* rutile GeO2 (P42/mnm), neutral Ge vacancy, 24-atom cell, Ge-rich: SevenNet-l3i5 (machine-learned potential) energy of formation 11.4 eV